Calculated properties

[r²SCAN ΔSCF on r²SCAN+rVV10 geometries] a-SiO₂ (4.1 Si-CH₃/nm²), O atom (in O2; bonded to O, and to C of the surface) of reacted O3 (split into CH3O (with CH3 from the slab, with no bond to the surface) and O2 (on C and Si)), coverage 0.69 per nm² (remark: its lab check passed, but had no case like this; one small patch, and a learned potential made the glass; other products may be lower): initial-state part of BE(O 1s) − BE(substrate O 1s) = 1.56 eV